| Compound | System | Theory | Remark | Rice-Wang strengthening energy per solute atom (positive = strengthening, negative = embrittling), solute in its most stable site on either fracture surface [eV] |
|---|---|---|---|---|
| gallium impurity at the CSL Σ9 (221)[1-10] symmetric tilt boundary in fcc aluminum | solute concentration at the boundary of 1 atom/0.96 nm² | PBEsol | only its sign in r2SCAN was checked against measurements | -0.19 |